Simulation summary

zinc-blende GaAs in F-43m, Te on As's site, charge +1, atom: As with 4 Ga at 2.43 to 2.46 Å, 4.1 Å from the defect by r2SCAN meta-GGA -> Bader charge of As (ground state) -0.66 e, change in the Bader charge of As (from the perfect crystal) 0.01 e